Simulation summary

Al$_4$PAs$_3$ (P3m1, trigonal)
functional: PET-OMat-S (machine-learned potential)
formation energy: -0.51 eV per atom

TiNiSnS3 (P21/m), sheet, 1 layer
functional: rVV10
formation energy: -0.76 eV per atom

Sc$_3$HfC$_2$Sb$_2$ (P3m1, trigonal)
functional: HSE
remark: doubtful: it includes the strain energy of another functional's geometry
formation energy: -0.88 eV per atom

Mg$_3$Se$_2$S (Pm, monoclinic)
functional: HSE
formation energy: -1.46 eV per atom

lanthanum yttrium antimonide (La$_3$YSb$_4$) (Cmmm, orthorhombic)
functional: LAK
remark: doubtful: it includes the strain energy of another functional's geometry
formation energy: -1.34 eV per atom

Ru-Ir-Co compound Ru$_3$IrCo$_3$ (P3m1, trigonal)
functional: AM05
remark: doubtful: it includes the strain energy of another functional's geometry
formation energy: 0.10 eV per atom

In$_2$CdGeSe$_4$ (I$\bar{4}$2m, tetragonal)
functional: rMS-RPBEl
formation energy: -0.28 eV per atom

strontium vanadium cobalt phosphide (SrVCoP$_2$) (I$\bar{4}$m2, tetragonal)
functional: r²SCAN
remark: doubtful: it includes the strain energy of another functional's geometry
formation energy: -0.91 eV per atom